According to r²SCAN + one-dimensional multiphonon theory with HSE06 coupling, a germanium-on-silicon substitution paired with a vacant carbon site in 4H-SiC (#186) (hk pair with h on the Si sublattice and k on the C sublattice, net magnetic moment 1 μB when the charge is -1 and 0 μB when it is -2) (remark: depends on where the coupling is taken; such values missed their lab check badly, and real capture can be far faster) has an electron capture cross section by direct multiphonon emission at 300 K for the defect in charge state -1 of 5.6e-20 cm².
According to DD-r²SCAN + one-dimensional multiphonon theory with HSE06 coupling, P on N's site next to interstitial F in wurtzite GaN (P63mc) (net spin 0 μB at charge +3 and 1 μB at charge +2, in a metastable form at charge +2) (remark: it has rearranged away from the named sites; one charge is never the lowest (negative U); from an extrapolated curve; near or past the s-wave limit, so it only shows fast capture; such values missed their lab check badly, and real capture can be far faster) has an electron capture cross section by direct multiphonon emission at 300 K for the defect in charge state +3 of 6.4e-12 cm².